Simulation summary

| Formula | Case | Method | Remark | Segregation energy from the same sort of site in bulk RuAl (negative if bound) (most stable site) [eV] |
|---|---|---|---|---|
| Ti_Al substitution at the Σ3 (112)[1-10] STGB in CsCl-type RuAl | solute coverage of 1.15 nm⁻² | r²SCAN | not checked against measurements | -0.10 |